First-principles data

Within MS-PBEl, a neutral S vacancy (next to 2 Mo and 1 Ta) in a sheet of TaMo2S6 (27-atom cell) is found to have a near-Fermi-level density of states (DOS, window half-width ≈ 0.4 eV) of 0.254 states/eV per atom. Within SevenNet-l3i5 (machine-learned potential), SiGe3S4 (Cm) (remark: doubtful: it includes the strain energy of another functional's geometry) is found to have an E_mix (ref. SiS and GeS, both Cmc21) of 5.803 meV atom⁻¹. An As dopant on a Se site in Zn7S4Se3 (R3) (1/6 substitution) was studied in AM05 (remark: doubtful: it includes the strain energy of another functional's geometry), where its ΔE_sub equals 2.25 eV. Within GGA-PBEsol, Ba4Mg5Y (P4/mmm) is found to have a K_0 of 21 GPa. TaMo8 (I4/mmm) was studied in r²SCAN, where its near-Fermi-level density of states (DOS, window half-width ≈ 0.4 eV) equals 0.506 states/eV per atom. Within HSE, the (100) surface of TaCo4Al3 (I4/mmm) (slab thickness = 8.2 Å) (remark: doubtful: it includes the strain energy of another functional's geometry) is found to have an E_surf of 2.11 J m⁻². A (110)-oriented slab of LaPtAs (~7 Å thick, indexed on the ordered crystal's axes) was studied in HSE, where its CBM depth below vacuum equals 3.42 eV. ScHfAg4 (P4/mmm) was studied in PET-OMAD-S (machine-learned potential) (remark: without LO-TO splitting), where its maximum zone-center phonon frequency (no LO-TO splitting) equals 224 1/cm. The (11-20) surface of Ta2NbCN2 (P3m1) (slab thickness = 4.4 Å) was studied in HSE, where its work function φ equals 4.08 eV. A neutral missing Ti atom in zinc titanium nitride (I-42d) (40-atom simulation cell) was studied in HSE, where its calculated E_LUMO − E_HOMO equals 1.364 eV, its total spin moment per cell equals 4 μB and its maximum spin magnetic moment on a single atom equals 0.662 μB. Within r²SCAN, AuAg2In4 (P-1) is found to have a near-Fermi-level density of states (DOS, window half-width ≈ 0.4 eV) of 0.369 states/eV per atom. InSb3S6 (Cmc21) was studied in LDA (remark: doubtful), where its CBM effective mass equals 0.33 m0.